First-principles data

r2SCAN meta-GGA predicts that Ca2FeO6Zr (Fm-3m, no. 225) has a calculated band gap of 0.00 eV.
DFT-LDA gives BaSc2TiO6 (R32) a calculated band gap of 2.01 eV.
DFT (PBEsol) predicts that RuNiCuAl (P4mm) (+2% uniaxial strain along [001]) has a calculated band gap of 0.00 eV.
B3LYP predicts that WMoSSe3 (P3m1) (+2% uniaxial strain along [11-20]) has a calculated band gap of 1.50 eV.